optB88-vdW gives the (11-20) surface of Ag2Cu4Al (space group #160) (4.1 Å thick film) a density of states within about 0.2 eV of the Fermi level of 0.372 states/eV per atom.
DFT-LDA gives the (010) surface of TiV3 (space group #63) (8.6 Å thick film) a density of states within about 0.2 eV of the Fermi level of 1.629 states/eV per atom.
HISS gives the (100) surface of CaCo2P2 (space group #129) (15.4 Å thick film) a density of states within about 0.2 eV of the Fermi level of 0.247 states/eV per atom.
HSE12s gives the (100) surface of Ba2Y2Bi2S (space group I4/mmm) (7.7 Å film) a density of states within about 0.2 eV of the Fermi level of 0.598 states/eV per atom.
GGA-PBEsol gives the (100) surface of TmMn2Ge2 (space group #139) (3.9 Å thick film) (remark: doubtful) a density of states within about 0.2 eV of the Fermi level of 2.356 states/eV per atom.
r²SCAN gives the (10-10) surface of C14 CeOs2 (space group #194) (13.8 Å thick film) a density of states within about 0.2 eV of the Fermi level of 1.660 states/eV per atom.
GGA-PBEsol predicts that the (001) surface of Sc5Sb4Te (space group #87) (11.6 Å thick film) has a density of states within about 0.2 eV of the Fermi level of 0.249 states/eV per atom.
HSE predicts that the (110) surface of PdAuIn2 (space group #225) (4.7 Å thick film) (remark: doubtful) has a density of states within about 0.2 eV of the Fermi level of 0.257 states/eV per atom.
HSE12s+SOC predicts that the (11-20) surface of TaNbC2 (space group R3m) (7.7 Å film) has a density of states within about 0.2 eV of the Fermi level of 0.321 states/eV per atom.
GGA-PBEsol predicts that the (100) surface of V5W2Cr (space group #139) (6.3 Å thick film) has a density of states within about 0.2 eV of the Fermi level of 1.304 states/eV per atom.
r2SCAN+SOC predicts that SrRhGa3 (space group I4mm) has a density of states within about 0.2 eV of the Fermi level of 0.496 states/eV per atom.
r²SCAN predicts that the (100) surface of HfGe2BiO8 (space group #119) (6.8 Å thick film) has a density of states within about 0.2 eV of the Fermi level of 0.195 states/eV per atom.